DFT results

[r2SCAN+rVV10 with HSE06 band edges] SiO2 (100) (P4_12_12) on top of GaAs (110): valence offset (film less substrate) = -3.47 eV, conduction offset (film less substrate) = 2.78 eV
[r2SCAN+rVV10 with HSE06 band edges] tetragonal ZrO2 (101) on top of hexagonal MoS2 (0001): valence offset (film less substrate) = -2.47 eV, conduction offset (film less substrate) = 1.78 eV